First-principles data

Task: estimate the MN15-L result for intermetallic Sr2AgMg (space group Amm2).
Answer: density of electronic states g(E) within roughly 0.2 eV on either side of the Fermi level 0.838 states/eV per atom and mean Fermi speed 3.729 10⁵ m/s

Task: estimate the DFT-r2SCAN result for CsH2N (space group P2_1/m).
Answer: lowest optical-branch frequency at the BZ center (negative for an imaginary mode) 34.99 cm-1, mean electronic dielectric constant ε∞ 2.744 and n_avg (long-wavelength limit, mean over directions) 1.656

Task: estimate the DFT-HSE06 result for intermetallic Rb2LiBi (space group Cmcm) (+2% (001) biaxial strain, out-of-plane dimension fixed).
Answer: calculated VBM–CBM gap 0.7 eV

Task: estimate the AM05 result for LaZrZn2Sb2 (space group P-3m1) (remark: doubtful: it relaxed to a cell whose proportions differ from the given one's by over 8%).
Answer: calculated VBM–CBM gap 0.0 eV

Task: estimate the DFT (LDA) result for InB3N4 (space group P-43m) (remark: doubtful: it includes the strain energy of another functional's geometry).
Answer: ΔEf -0.5 eV atom⁻¹

Task: estimate the PBEsol+DMFT result for intermetallic TaWMo4 (space group Cmmm).
Answer: largest local d moment surviving at long times in the paramagnet 0.000 Bohr magnetons, max. d-shell μ_inst 1.730 Bohr magnetons and quasiparticle mass enhancement factor m*/mb 1.059

Task: estimate the DFT-HSE06 result for Cd2Pb2SeS3 (space group C2).
Answer: atomic volume 24 A^3/atom

Task: estimate the r2SCAN+rVV10 result for MnGa2O4 (space group P-3m1) (remark: not the ground state).
Answer: ΔEf -2.0 eV atom⁻¹

Q: What does PET-OMat-S (machine-learned potential) give for B4P2AsSb (space group P-4m2)?
A: The bulk modulus B is 130 GPa.

Task: estimate the DFT-HSE06 result for CuAlSnSe4 (copper aluminum tin selenide) (space group I-4) (+1% (001) biaxial strain).
Answer: lowest optical-branch frequency at the BZ center (negative for an imaginary mode) 64.30 cm-1

Q: What does HLE16 give for MgGeO3 (space group P2_1/m)?
A: The mean electronic dielectric constant ε∞ is 2.642 and the n_avg (long-wavelength limit, mean over directions) is 1.625.
When MgGeO3 (phase not stated) is measured, the refractive index is 1.741 (at 589 nm, least principal value).

Task: estimate the WC result for InAl3P2Sb2 (space group P3m1) (remark: doubtful: it includes the strain energy of another functional's geometry).
Answer: ΔEf -0.2 eV atom⁻¹